Calculated properties

Calculations on the point defect Sn$_{\mathrm{Hf}}^{0}$ (next to 3 S and 3 Se) in trigonal Hf$_2$SnS$_4$Se$_2$ [#156] (relative to the pure elements, supercell of 36 atoms) with r2SCAN+D3(BJ)+SOC (remark: doubtful: it includes the strain energy of another functional's geometry) yield a formation energy of 4.13 eV.
With DFT (r2SCAN), we obtain for the point defect Cr$_{\mathrm{Cu}}^{0}$ in cubic CrPt$_6$Cu [#225] (relative to the pure elements, supercell of 32 atoms) a formation energy of -0.94 eV.